DD-PBE0 on HSE06 geometries run on cubic diamond (carbon), substitutional Os, charge -1, spin 1/2, about C3v symmetry, nucleus: C with 4 C at 1.52 to 1.55 Å, 4.03 Å from the atom with the most spin, mean of 3 alike finished: ¹³C Fermi contact term a = 24.5 MHz, ¹³C anisotropic hyperfine parameter b (A∥ = a + 2b) = 1.36 MHz, net spin within the atom's Voronoi cell = 0.013 electrons
HSE06 run on 4H-carborundum, Mo at an interstitial site, 4H polytype, charge +2, spin 1, about Cs symmetry, nucleus: C with 4 Si at 1.86 to 2.07 Å and 1 Mo at 2.13 Å, 2.13 Å from the atom with the most spin (remark: the ground state is unsure) finished: ¹³C Fermi contact term a = 2.17 MHz, ¹³C anisotropic hyperfine parameter b (A∥ = a + 2b) = -3.74 MHz, net spin within the atom's Voronoi cell = 0.177 electrons, net s-electron spin within the atom's projector augmented-wave sphere = 0.003 electrons, atomic p spin population ρp (PAW sphere) = 0.084 electrons